{"formula": "Ru₂As", "sg": "Pnma", "case": "compare: mixture", "xc": "LDA against the same mixture", "energy above the competing phase assemblage in the local-density approximation [meV per atom]": 133}
{"formula": "Mn4SiO4(TeO3)Br2", "sg": "P21/m", "xc": "r2SCAN+U+rVV10", "net spin moment [μ_B/atom]": 0.00}
{"formula": "NaCaVO4", "sg": "Cmcm", "xc": "r2SCAN", "incompressibility [GPa]": 80}
{"formula": "Cs₂TlTaS₄", "sg": "P2₁2₁2", "xc": "HSE06", "calculated band gap [eV]": 3.37}
{"formula": "ReCoSi", "sg": "Imma", "xc": "r2SCAN", "incompressibility [GPa]": 326}
{"formula": "SrPb4Te5", "sg": "I4/mmm", "case": "start: r²SCAN", "xc": "GW (G₀W₀@r2SCAN)", "calculated band gap [eV]": 1.58}
{"formula": "cubic perovskite calcium zirconium oxide", "xc": "HSE06", "calculated band gap [eV]": 4.88}
{"formula": "La2AgAl", "sg": "Fm-3m", "xc": "r2SCAN", "enthalpy of formation [eV/atom]": -0.31}
{"formula": "Na2PtHg", "sg": "F-43m", "xc": "r2SCAN", "net spin moment [μ_B/atom]": 0.00}
{"formula": "α-mercuric sulfide", "sg": "P3₁21", "xc": "r2SCAN", "modulus of rigidity [GPa]": 11, "elastic modulus (E) [GPa]": 28}
{"formula": "Si9O16(OH)4", "sg": "I-4", "xc": "DD-r2SCANH", "offset of the lowest direct gap above the band gap computed with DD-r²SCANH [eV]": 0.08}
{"formula": "MgAlVO₄", "sg": "P4₁", "case": "element: Li", "xc": "r2SCAN+U", "average binding energy of interstitial Li [eV/atom]": 1.21, "average open-circuit voltage (OCV) for Li insertion [V]": 1.21, "ΔV/V0 on Li insertion [%]": 1.3, "moles of Li atoms taken up per mole of host formula units": 1, "energy above the convex hull of competing phases when fully loaded with lithium [meV per atom]": 36}
{"formula": "KCr₂F₆", "sg": "P4mm", "xc": "r2SCAN+U", "net spin moment [μ_B/atom]": 0.78}
{"formula": "TlCdICl₂", "sg": "Imma", "xc": "r2SCAN+rVV10", "volume per atom [Å^3/atom]": 30.4}
{"formula": "Cd₂Mn₃O₈", "sg": "C2/m", "xc": "PBEsol", "calculated density [g/cm³]": 5.97}
{"formula": "manganese sesquioxide (Mn₂O₃)", "sg": "C2/m", "xc": "r2SCAN+U+rVV10", "net spin moment [μ_B/atom]": 0.00}
{"formula": "Sr(HSO₄)₂·H₂O", "sg": "C2", "xc": "an optimally tuned hybrid (PBE-based)", "tuned amount of Fock exchange in the short range [%]": 38.0, "spread Ω of the Wannier function used in the optimal tuning [Å²]": 1.64}
{"formula": "lithium indium oxide (LiInO₂)", "sg": "R-3m", "xc": "r2SCAN+U", "volume per atom [Å^3/atom]": 10.9}
{"formula": "NaBaIrH6", "sg": "F-43m", "xc": "HSE06", "calculated minimum direct band gap [eV]": 4.59}
{"formula": "KOs₂O₆", "sg": "C2/m", "xc": "PBE", "calculated band gap [eV]": 0.06, "measured": "KOs2O6 (phase not stated): band gap = 0 eV (a metal, no gap)"}
{"formula": "KCuO2", "sg": "Cmcm", "xc": "r2SCAN+U", "enthalpy of formation [eV/atom]": -1.24}
{"formula": "aluminium oxyfluoride (AlOF)", "sg": "Pnma", "xc": "HSE06", "net spin moment [μ_B/atom]": 0.00}
{"formula": "Na₄CuO₄", "sg": "Cmcm", "xc": "r2SCAN", "net spin moment [μ_B/atom]": 0.00}
{"formula": "SrMgBi", "sg": "I4/mmm", "case": "no spin", "xc": "r2SCAN", "incompressibility [GPa]": 37}
{"formula": "cadmium metal (Cd)", "sg": "P-3m1", "xc": "r2SCAN", "calculated density [g/cm³]": 8.10, "energy above the convex hull of competing phases [meV per atom]": 41, "cohesive energy [eV/atom]": 1.03, "total density of states (TDOS) at EF [per eV per atom]": 0.31, "measured": "Cd (P63/mmc): density = 8.69 g/cm³ (298 K), cohesive energy = 1.16 eV per atom (sublimation energy)"}
{"formula": "NaMn2F6", "sg": "P42nm", "xc": "r2SCAN+U", "volume per atom [Å^3/atom]": 12.9}
{"formula": "LiV₂Ru₄As", "sg": "P4/mmm", "xc": "r2SCAN", "modulus of rigidity [GPa]": 110, "elastic modulus (E) [GPa]": 285}
{"formula": "terbium oxysulfide (Tb₂O₂S)", "sg": "P-3m1", "xc": "r2SCAN+rVV10", "calculated density [g/cm³]": 7.68, "energy above the convex hull of competing phases [meV per atom]": -122, "measured": "density = 7.66 g/cm³ (hexagonal)"}
{"formula": "NaZrSe₂", "sg": "R-3m", "xc": "HSE06", "calculated band gap [eV]": 0.00}
{"formula": "RbSiF5", "sg": "Pnma", "xc": "PBE0", "calculated minimum direct band gap [eV]": 9.95, "calculated density [g/cm³]": 3.16, "energy above the convex hull of competing phases [meV per atom]": 34}
{"formula": "ZnInGaSe₄", "sg": "I-4", "xc": "r2SCANh", "volume per atom [Å^3/atom]": 25.6}
{"formula": "MnW2I8", "sg": "C2/m", "xc": "r2SCAN+U+rVV10", "remark": "the magnetic order is undecided", "maximum on-site magnetic moment [μB]": 4.49, "magnetization [T]": 0.00}